## Mn5O8 [P63mc]
r²SCAN+U results
theoretical density: 4.78 g/cc
energy relative to competing phases: 32 meV atom⁻¹
experiment: Mn5O8 (monoclinic, C2/m): density 4.85 g/cm³ (293 K)

## TiTaCo [I4mm]
PBEsol results
theoretical density: 11.01 g/cc
energy relative to competing phases: 64 meV atom⁻¹
density of states at the Fermi level: 0.64 per eV per atom

## KSn2Sb2 [R-3m]
r2SCAN results
theoretical density: 5.09 g/cc
energy relative to competing phases: 32 meV atom⁻¹
E_coh: 2.75 eV/atom
density of states at the Fermi level: 0.43 per eV per atom

## TlHf3V8O24 [P1]
HSE06 results
theoretical density: 4.97 g/cc
energy relative to competing phases: 70 meV atom⁻¹

## CaZnWO5 [C2/c]
r2SCAN results
theoretical density: 4.84 g/cc
E_coh: 5.63 eV/atom

## NiCu4Zn [Pmma]
r2SCAN results
theoretical density: 9.11 g/cc
energy relative to competing phases: 19 meV atom⁻¹
E_coh: 3.68 eV/atom
density of states at the Fermi level: 0.29 per eV per atom

## Cu16Hg8Si7PoTe32 [P-42m]
HSEsol results
theoretical density: 6.67 g/cc
energy relative to competing phases: 13 meV atom⁻¹

## Ba6PdTi23O54 [Pm]
r2SCAN results
theoretical density: 4.59 g/cc
energy relative to competing phases: 19 meV atom⁻¹
E_coh: 6.55 eV/atom

## LiBa4BiTe3 [Pmmn]
r²SCAN+rVV10 results
theoretical density: 5.28 g/cc
energy relative to competing phases: 33 meV atom⁻¹
E_coh: 3.99 eV/atom

## SnTe [Pnma]
r²SCAN+rVV10 results
theoretical density: 6.35 g/cc
energy relative to competing phases: 13 meV atom⁻¹
E_coh: 3.26 eV/atom
experiment: SnTe (Fm-3m): cohesive energy 2.94 eV per atom (heats of formation); SnTe (rock salt, Fm-3m): density 6.4 g/cm³ (300 K)

## Co2Ga2Rh3Te8 [P-3m1]
r²SCAN+rVV10 results
theoretical density: 7.46 g/cc
energy relative to competing phases: 143 meV atom⁻¹
E_coh: 3.83 eV/atom
density of states at the Fermi level: 0.50 per eV per atom

## TlOsO4 [I41/a]
r2SCAN results
theoretical density: 7.03 g/cc
E_coh: 4.62 eV/atom
density of states at the Fermi level: 0.074 per eV per atom

## In2Ga7AlAs10 [P1]
r²SCAN+rVV10 results
theoretical density: 5.27 g/cc
energy relative to competing phases: 16 meV atom⁻¹
E_coh: 3.47 eV/atom

## Ba7W5O21 [P-3m1]
r²SCAN+rVV10 results
theoretical density: 8.04 g/cc
energy relative to competing phases: 22 meV atom⁻¹
E_coh: 6.49 eV/atom
density of states at the Fermi level: 0.15 per eV per atom

## CuNbS2 [R3m]
optB86b-vdW results
theoretical density: 5.61 g/cc
energy relative to competing phases: 37 meV atom⁻¹
density of states at the Fermi level: 0.04 per eV per atom

## Pb2InTe2I [Cmcm]
r2SCAN results
theoretical density: 6.95 g/cc
energy relative to competing phases: 52 meV atom⁻¹
E_coh: 2.78 eV/atom

## PdAlGe2Ir2Te3 [P21/c]
r²SCAN+rVV10 results
theoretical density: 9.53 g/cc

## ScNi2B2C [I4/mmm]
r2SCAN results
theoretical density: 5.42 g/cc
E_coh: 6.07 eV/atom
density of states at the Fermi level: 0.542 per eV per atom

## Cs4RbBiNbO3 [Pnnm]
r²SCAN+rVV10 results
theoretical density: 4.19 g/cc
energy relative to competing phases: 90 meV atom⁻¹
E_coh: 3.75 eV/atom
density of states at the Fermi level: 0.11 per eV per atom

## MoO3 [R-3]
r2SCAN results
theoretical density: 3.81 g/cc
energy relative to competing phases: 66 meV atom⁻¹
E_coh: 5.54 eV/atom
experiment: MoO3 (orthorhombic, Pnma): density 4.69 g/cm³, cohesive energy 2136 kJ/mol, or 5.535 eV per atom (atomization energy at 0 K)

## Zr3Ge2AsSeS2 [P-4m2]
r2SCAN results
theoretical density: 6.34 g/cc
energy relative to competing phases: 38 meV atom⁻¹
E_coh: 5.27 eV/atom
density of states at the Fermi level: 0.25 per eV per atom

## BaHfSe3 [Pnma]
r²SCAN+rVV10 results
theoretical density: 6.64 g/cc
energy relative to competing phases: 28 meV atom⁻¹
E_coh: 5.32 eV/atom

## MgAl2GeP4 [I-42m]
r2SCAN results
theoretical density: 2.68 g/cc
energy relative to competing phases: 9 meV atom⁻¹
E_coh: 3.86 eV/atom

## BeNi7Se15S [Cm]
r2SCAN results
theoretical density: 6.16 g/cc
energy relative to competing phases: 66 meV atom⁻¹
E_coh: 3.54 eV/atom